Formula; System; Theory; Remark; Detachment energy of one atom to an isolated adatom [eV]
cluster of 6 Ni atoms on the bare GaN(10-10) surface; lowest-energy structure found, unreacted with the surface; r2SCAN+rVV10; "this method missed its lab check; the program warned about an electronic state; the flat form isn't level"; 1.30
a 4-atom Mg cluster on bare β-Si3N4(0001); lowest form found, unreacted with the surface; r2SCAN+rVV10; "this method missed its lab check; an atom lies within the surface; the intact adatom is only metastable; the surface is metastable, as it has a lower form"; -0.14